Computed values

compound; case; functional; mixing enthalpy ΔH_mix with respect to WTe2 and WSe2 in the same 2D structure [meV/atom]
ordered WTe0.25Se1.75; two-dimensional (2D) nanosheet; PET-MAD-S 1.6+D3(BJ) (machine-learned potential); -6.181